Calculated properties

Q: What does PBEsol give for SnTi3 [Cmcm]?
A: The electronic DOS in a window of about ±0.2 eV centered on the Fermi energy is 0.935 states/eV per atom.

Task: estimate the PBE result for a neutral silicon monovacancy (V_Si) (8-fold site) in Sr5Si3 [Fmmm] (32-atom supercell, Si-rich conditions).
Answer: ΔEf 1.5 eV

Task: estimate the SevenNet-l3i5+D3(BJ) (machine-learned potential) result for Ga substituting for Al (6-fold site) in theta-Al2O3 [C2/m] (1 in 12).
Answer: energy of substitution 3.1 eV

Q: What does PBEsol give for the B2CS(11-20) surface [R3m] (8.7 Å thin film)?
A: The electron affinity χ is 4.2 eV.

Q: What does PBEsol give for the (100) surface of VTaO4 [I-4m2] (7.7 Å film)?
A: The surface energy γ is 0.9 J/m2.

Q: What does PBE give for a neutral Cu interstitial in α-Sn [Fd-3m] (32-atom cell, from the pure elements) (remark: doubtful)?
A: The ΔEf is 1.2 eV.

Q: What does PBE give for a (10-10) film of TiS (about 8 Å thick, with Te for the outermost S)?
A: The mean NN distance is 2.461 Å, the distance between the outermost atomic planes is 8.668 Å and the substituent–host nearest-neighbor distance in the film is 2.836 Å.

Q: What does PBE give for lead replacing copper (Pb_Cu) in red copper oxide [Pn-3m] (1 of 16 replaced)?
A: The lattice parameter a is 4.407 Å, the average distance from the dopant site to its 2 nearest neighbors is 2.420 Å and the atomic volume change ΔΩ/Ω0 is 5.835 %.

Q: What does PET-OMat-S (machine-learned potential) give for the Ga8LiNa(0 1 0) surface [C2/m] (6.3 Å thin film)?
A: The surface energy γ is 0.5 J/m2.

Task: estimate the rigid-ion Morse (force field) result for MgZnSi2O6 [C2/c].
Answer: Debye temperature from elastic wave velocities 591.2 K

Q: What does PET-OMat-S (machine-learned potential) give for a neutral vanadium-on-molybdenum antisite defect in MoVB4 [Pmmm] (vs. pure elements, 24 atoms/cell)?
A: The ΔEf is -1.3 eV.

Q: What does r2SCAN+rVV10 give for a 2D sheet of SnPbO2 [P4mm] (3 ML) (remark: doubtful)?
A: The electron affinity χ is 5.6 eV.

Q: What does PBE+D3(BJ) give for a neutral tungsten monovacancy (V_W) (site 4 of 4) in W4S7Se [P3m1] (48-atom host supercell) (remark: doubtful)?
A: The total spin magnetic moment of the cell is 0.123 μB and the max. atomic spin moment ms is 0.014 μB.

Q: What does PBEsol give for SnGaIn2Ti12 [P-6m2]?
A: The electronic DOS in a window of about ±0.4 eV centered on the Fermi energy is 1.144 states/eV per atom, the polycrystalline shear modulus in the Voigt-Reuss-Hill approximation is 46.90 GPa, the Young's modulus E in the Hill approximation is 124.8 GPa, the elastic stiffness c11 is 184.5 GPa, the elastic stiffness c12 is 103.6 GPa and the elastic stiffness c13 is 73.06 GPa.

Task: estimate the LDA result for a 2D sheet of ReAgLiI6 [R3] (number of layers: 1).
Answer: net spin moment 0.3 Bohr magnetons per atom

Task: estimate the r²SCAN result for the neutral carbon self-interstitial (C_i) in NbHf2CN2 [P3m1] (24-atom host supercell).
Answer: largest host-atom relaxation distance 0.221 Å